MnN [I$\bar{4}$m2, No. 119], +1.5% biaxial strain in (001), no Poisson relaxation; PBE; near-Fermi-level density of states (DOS, window half-width ≈ 0.4 eV): 0.860 states/eV per atom; maximum site-projected spin moment: 1.805 μB; ⟨σ$_{∥}$⟩ (tension positive): 4.945 GPa; vs experiment: unstrained MnN (θ, tetragonally distorted rocksalt, I4/mmm): ordered moment = 3.3 μB (for Mn, 298 K, neutron powder diffraction)
Li$_{3}$Fe$_{3}$NbO$_{8}$ [R$\bar{3}$m, No. 166], [0001] axis strained uniaxially by -0.75%; PBE; average volume per atom: 10.4 Å³/atom